transition-state theory on optB88-vdW//r2SCAN+rVV10 run on clean TiN (100) facet, MoCl5 adsorbed on a full inhibitor layer of 1,3-diisopropylimidazol-2-ylidene (bound by IiPr → C9H15N2* + ½ H2; 1.7 per nm²), less one molecule per cell,, 1.78 nm² slab cell, gas phase at 10 Pa (remark: not checked against measurements; its electronic state is in doubt; with estimated vibrations) finished: log10 of the equilibrium fractional coverage by the intact molecule at 400 °C, ignoring reactions = 0.0